| Compound | Symmetry | Case | Theory | Remark | Result |
|---|---|---|---|---|---|
| clean (0001) facet of α-phase Al2O3 | - | ordered monolayer of the thiol C11H24S (R-SH → RS* + H*, R = undecyl, H* on a surface anion) | rev-vdW-DF2 | this kind of calculation missed its lab check | packing density with the lowest energy per molecule (out of 2.56, 3.41 and 5.11) 2.56 molecules/nm² |
| gas-phase reaction [Ba(OMe)2]2 → 2 Ba(OMe)2 | - | - | ωB97M(2)//PBE0-D3(BJ) | not checked against measurements | dissociation enthalpy at 298 K 205.6 kJ/mol |
| clean W(110) surface | - | C atom (bonded to 3 C and Ru; one of 3 alike) of intact adsorbed (2,4-dimethylpentadienyl)(ethylcyclopentadienyl)ruthenium, coverage = 0.88/nm2 | PBEsol ΔSCF on r2SCAN+rVV10 geometries | not checked against measurements; partly dissociated, with a bond stretched by over 18% | core-level C 1s binding-energy shift (relative to C bonded to 3 C and Ru in gaseous Ru(EtCp)(dmpd), 1.43, 1.43, 1.50 and 2.15 Å from its heavy neighbours, after adding the adsorbate-free surface's work function) -0.34 eV |
| Al-terminated D022 Al3Ti(101) with a flat, clean surface | - | cleaved so that the top layer lies 0.87 Å above the next layer, (Ti), 1×1 cell | PBEsol + Boltzmann transport | the same calculation in r2SCAN missed its lab check on pure metals | diffuseness 1 - p of electron scattering (share of drift momentum lost, 0 if specular) 0.434; added resistivity times thickness per surface of a thick film (averaged over current directions) 13.27 μΩ cm nm; added resistivity times thickness per surface of a thick film (current along [010]) 10.92 μΩ cm nm; added resistivity times thickness per surface of a thick film (current along [10-1]) 15.64 μΩ cm nm; diffuseness 1 - p of electron scattering (share of drift momentum lost, 0 if specular) (before relaxation) 0.436; added resistivity times thickness per surface of a thick film (if it were fully diffuse) 30.57 μΩ cm nm |
| one Y atom on free-standing monolayer h-BN with a 21.8° tilt boundary of pentagons and heptagons, with B-B bonds | - | - | RPBE on r2SCAN+rVV10 geometries | not checked against measurements | barrier to pass through the sheet from where it lands (from above) 3.92 eV; barrier to pass through the sheet from where it lands (from below) 3.92 eV |
| HfAl | Cmcm | off-center Cl on Al's site | RPBE + defect scattering theory | not checked against measurements | residual resistivity in the dilute limit (averaged over directions) 25.8 μΩ cm per at.% |
| InGaZnO4 (indium gallium zinc oxide) | No. 10 | Zn_Ga-W_In associate, cation-ordered structure, lowest-energy configuration for each charge state | r²SCAN | the supercell may bias an open shell's anisotropy; not checked against measurements | lowest principal value of the elastic dipole (positive if it expands the crystal) (charge 0) -0.9 eV; middle principal value of the elastic dipole (positive if it expands the crystal) (charge 0) 0.3 eV; highest principal value of the elastic dipole (positive if it expands the crystal) (charge 0) 1.3 eV |
| exit-channel complex of the gas-phase Al(CH3)3 + Si2H6 → AlH(CH3)2 + CH3SiH2SiH3 ligand exchange | - | 2S+1 = 1 | PW6B95-D3(BJ)//ωB97X-D3(BJ) | not checked against measurements | enthalpy at 298 K relative to the separated reactants -27.1 kJ/mol |
| clean Mo(110) surface | - | Cl atom (in Cl3Ta; bonded to Ta, and to 2 Mo of the surface) of reacted TaCl5 (split into Cl3Ta (on Mo) and 2 × Cl (on Mo)), coverage = 0.89/nm2 | r2SCAN ΔSCF on r2SCAN+rVV10 geometries | its lab check passed, but had no case like this; other products may be lower | core-level Cl 2p3/2 binding energy (from the Fermi level, calibrated to one measured line) 199.50 eV |
| H3O⁺-promoted acid hydrolysis of the B–O bond of the B(OH)2–OSi(OH)3 cluster in water (model of borosilicate glass) | - | 3 additional explicit H₂O, etchant at 1 mol L⁻¹, associative reaction path | ωB97M-V/SMD//B3LYP-D4 | this method missed its lab check; in ωB97M-V/SMD it lies below a neighboring minimum, so is no barrier from that side; probably too high, as the hydronium must stay beside the bond | Gibbs energy of the second transition state relative to the separated reactants (H transfer, 25 °C) 61.5 kJ/mol |
| Cu_4 cluster on Ge(100)-(2×1) with H on both dimer atoms, one apiece | - | most stable structure located, not reacted with the substrate | GGA-PBEsol | the same calculation in r2SCAN+rVV10 missed its lab check; may include a change of the surface itself; rests on an intact structure that is metastable against reacting with the surface; the flat form isn't level | energy per atom relative to the bulk metal 1.27 eV; binding energy per atom against free atoms (positive if bound) 2.81 eV; energy to split into adsorbed clusters of 2 and 2 atoms 1.12 eV |
| h-BN-like GaN with 41.7% Sc substitution on the cation sublattice, layers constrained to be planar | - | lattice-matched in plane to wurtzite (0001), biaxially strained by +1%, one SQS supercell (Ga28Sc20N48) | HSE06 on r2SCAN+rVV10 geometries | not checked against measurements | highest filled level relative to the wurtzite film's (aligned at the anions) 0.84 eV; lowest empty level relative to the wurtzite film's (aligned at the anions) 0.13 eV |
| the reaction OSiO* → SiO* + O* on Rh(111) | - | - | RPBE//rev-vdW-DF2 | - | activation barrier from the adsorbed reactant 0.54 eV |
| TiOI⁺ formation from gas-phase TiOI2 (e⁻ + TiOI2 → TiOI⁺ + I + 2e⁻) | - | - | B2GP-PLYP-D3(BJ)//ωB97X-D3(BJ) | not checked against measurements; includes a large, rough spin-orbit shift | thermochemical threshold energy at 0 K 10.93 eV |
| ligand redistribution In(CH3)3(g) + SiH(CH3)3(g) → InH(CH3)2(g) + Si(CH3)4(g) | - | - | ωB97M-V//ωB97X-D3(BJ) | not checked against measurements | activation enthalpy at 298 K (from separated reactants, singlet path) 128.8 kJ/mol |
| Al (aluminium) | No. 225 | unsupported 2.3-nm-thick nanosheet with (111) faces, made, 10 monolayers | RPBE on rescaled r2SCAN geometries | not checked against measurements | excess energy over the bulk crystal (0 K) 0.066 eV/atom; excess energy per nominal surface area (0 K) 0.74 J/m² |